Computed values

Task: estimate the HSE06 hybrid DFT result for Ta3Mn2Pd (space group P4/mmm, no. 123) (remark: doubtful: the average over energy may be far from the value at the Fermi level itself, and can even change the other way).
Answer: average DOS within approximately ±0.2 eV of the Fermi level 0.360 states/eV per atom

Task: estimate the HSE06 hybrid DFT result for Cu2In3Bi2 (space group C2/m, no. 12) (on the lattice of Cu2In3Sn2).
Answer: average DOS within approximately ±0.2 eV of the Fermi level 0.322 states/eV per atom

Q: What does HSE06 hybrid DFT give for Pt2Ni3Pb4 (space group P3m1, no. 156)?
A: The average DOS within approximately ±0.2 eV of the Fermi level is 0.372 states/eV per atom.

Task: estimate the DFT-LDA result for Ti2S3 (space group R-3c, no. 167) (on the lattice of V2S3).
Answer: average DOS within approximately ±0.2 eV of the Fermi level 0.695 states/eV per atom

Q: What does r2SCAN meta-GGA give for Nb4GaC2 (space group R-3m, no. 166)?
A: The average DOS within approximately ±0.2 eV of the Fermi level is 0.402 states/eV per atom.

Task: estimate the optB86b-vdW result for NiAgCu2 (space group P2/m, no. 10).
Answer: average DOS within approximately ±0.2 eV of the Fermi level 0.517 states/eV per atom and mean magnitude of the group velocity on the Fermi surface 5.017 10⁵ m/s

Task: estimate the BEEF-vdW result for TaPt2 (space group Immm).
Answer: average DOS within approximately ±0.2 eV of the Fermi level 0.573 states/eV per atom and mean magnitude of the group velocity on the Fermi surface 5.591 10⁵ m/s

Q: What does DFT (PBEsol) give for In2SiO (space group I-42d, no. 122)?
A: The average DOS within approximately ±0.2 eV of the Fermi level is 0.098 states/eV per atom.

Task: estimate the r2SCAN meta-GGA result for La2AlO2 (space group I4/mmm, no. 139).
Answer: average DOS within approximately ±0.2 eV of the Fermi level 1.016 states/eV per atom

Q: What does r2SCAN meta-GGA give for KCaTa2O6 (space group Fm-3m) (on the lattice of KBaTa2O6)?
A: The average DOS within approximately ±0.2 eV of the Fermi level is 0.173 states/eV per atom, the Hill shear modulus is 99.72 GPa, the Hill-averaged Young's modulus is 251.6 GPa, the elastic stiffness constant C11 is 371.1 GPa, the elastic stiffness constant C12 is 78.18 GPa and the elastic stiffness constant C44 is 76.76 GPa.

Task: estimate the r2SCAN meta-GGA result for LiO3 (space group Imm2).
Answer: average DOS within approximately ±0.2 eV of the Fermi level 0.188 states/eV per atom and mean magnitude of the group velocity on the Fermi surface 3.547 10⁵ m/s

Task: estimate the r2SCAN meta-GGA result for La5P4Sb (space group C2/m) (-1% biaxial strain in the (001) plane).
Answer: average DOS within approximately ±0.2 eV of the Fermi level 0.109 states/eV per atom

Q: What does r2SCAN meta-GGA give for Co2Ru2NiAg (space group Amm2)?
A: The average DOS within approximately ±0.2 eV of the Fermi level is 0.972 states/eV per atom, the spin polarisation in the vicinity of the Fermi level is 19.33 % and the maximum spin magnetic moment on a single atom is 1.939 μ_B.

Task: estimate the rev-vdW-DF2 result for 1T-NbS2.
Answer: average DOS within approximately ±0.2 eV of the Fermi level 0.595 states/eV per atom and mean magnitude of the group velocity on the Fermi surface 4.461 10⁵ m/s

Task: estimate the HSE06 hybrid DFT result for AuCu2GaS4 (space group I-42m, no. 121) (+1% biaxial strain in the (001) plane).
Answer: average DOS within approximately ±0.2 eV of the Fermi level 0.499 states/eV per atom

Q: What does r2SCAN meta-GGA give for Sc2InS (space group R3m) (+3.38% shear strain between [0001] and [1-100])?
A: The average DOS within approximately ±0.2 eV of the Fermi level is 0.512 states/eV per atom, the mean magnitude of the group velocity on the Fermi surface is 3.799 10⁵ m/s, the E(ε) − E(0) is 4.093 meV atom⁻¹ and the σ_shear is 1.855 GPa.

Task: estimate the HLE17 result for Ta3Cr2 (space group I4/mmm) (on the lattice of V3Cr2).
Answer: average DOS within approximately ±0.2 eV of the Fermi level 0.689 states/eV per atom

Task: estimate the TM result for MoCu3 (space group P63/mmc, no. 194).
Answer: average DOS within approximately ±0.2 eV of the Fermi level 0.779 states/eV per atom

Q: What does r2SCAN+rVV10+SOC give for Cu2Te (space group Cmcm)?
A: The average DOS within approximately ±0.2 eV of the Fermi level is 0.411 states/eV per atom and the structural energy difference relative to the C2/m form is 77.74 meV atom⁻¹.

Task: estimate the WC result for W2MnPtNi2 (space group P4mm) (remark: not the ground state).
Answer: average DOS within approximately ±0.2 eV of the Fermi level 0.935 states/eV per atom, spin polarisation in the vicinity of the Fermi level -1.25 % and maximum spin magnetic moment on a single atom 2.871 μ_B

Task: estimate the r2SCAN-L result for SbAlPAs (space group R3m, no. 160).
Answer: average DOS within approximately ±0.2 eV of the Fermi level 0.338 states/eV per atom and mean magnitude of the group velocity on the Fermi surface 9.281 10⁵ m/s

Task: estimate the DFT (PBEsol) result for In4BPAs4 (space group Imm2, no. 44).
Answer: average DOS within approximately ±0.2 eV of the Fermi level 0.096 states/eV per atom

Task: estimate the HISS result for GeSe (space group P63/mmc, no. 194) (-1.2% biaxial strain in the (10-10) plane).
Answer: average DOS within approximately ±0.2 eV of the Fermi level 0.025 states/eV per atom, E(ε) − E(0) 2.331 meV atom⁻¹ and average in-plane normal stress (+ tensile, − compressive) -1.419 GPa

Q: What does MS-B86bl give for Sc2MnCuSi4 (space group Amm2, no. 38)?
A: The average DOS within approximately ±0.2 eV of the Fermi level is 0.454 states/eV per atom, the spin polarisation in the vicinity of the Fermi level is -6.23 % and the maximum spin magnetic moment on a single atom is 1.842 μ_B.

Task: estimate the DFT (PBEsol) result for Ga4Bi3Sb (space group I4mm, no. 107).
Answer: average DOS within approximately ±0.2 eV of the Fermi level 0.276 states/eV per atom

Q: What does DFT (PBEsol) give for MgIrRuNiC (space group Pmmm, no. 47)?
A: The average DOS within approximately ±0.2 eV of the Fermi level is 0.843 states/eV per atom, the Hill shear modulus is 111.1 GPa, the Hill-averaged Young's modulus is 287.5 GPa, the VRH Poisson's ratio is 0.294, the speed of sound (longitudinal, polycrystalline) is 6.024 km/s and the polycrystalline shear wave velocity is 3.254 km/s.

Task: estimate the DFT (PBEsol) result for WRu3CoSi5 (space group P4mm) (-2.4% biaxial strain in the (001) plane).
Answer: average DOS within approximately ±0.2 eV of the Fermi level 0.470 states/eV per atom, E(ε) − E(0) 20.89 meV atom⁻¹ and average in-plane normal stress (+ tensile, − compressive) -11.72 GPa

Task: estimate the DFT-LDA result for Nb3Ru4In (space group R-3m, no. 166) (-0.75% biaxial strain in the (0001) plane).
Answer: average DOS within approximately ±0.2 eV of the Fermi level 1.038 states/eV per atom

Q: What does DFT (PBEsol) give for CuMo7 (space group P4/mmm)?
A: The average DOS within approximately ±0.2 eV of the Fermi level is 0.851 states/eV per atom.

Q: What does r2SCAN+D3(BJ)-ATM give for TiRhPtCu (space group Pmmm) (at 1.5 GPa)?
A: The average DOS within approximately ±0.2 eV of the Fermi level is 0.196 states/eV per atom and the mean magnitude of the group velocity on the Fermi surface is 4.278 10⁵ m/s.

Q: What does r2SCAN+D3(BJ) give for Zr2S3Se (space group Fmm2, no. 42)?
A: The average DOS within approximately ±0.2 eV of the Fermi level is 0.353 states/eV per atom, the Hill shear modulus is 29.04 GPa, the Hill-averaged Young's modulus is 79.58 GPa, the VRH Poisson's ratio is 0.370, the speed of sound (longitudinal, polycrystalline) is 5.158 km/s and the polycrystalline shear wave velocity is 2.343 km/s.

Q: What does r2SCAN meta-GGA give for La3Zn4Si2 (space group P-62m, no. 189) (on the lattice of Sc3Zn4Si2)?
A: The average DOS within approximately ±0.2 eV of the Fermi level is 0.420 states/eV per atom, the Hill shear modulus is 58.84 GPa, the Hill-averaged Young's modulus is 159.0 GPa, the elastic stiffness constant C11 is 204.9 GPa, the elastic stiffness constant C12 is 135.3 GPa and the elastic stiffness constant C13 is 173.4 GPa.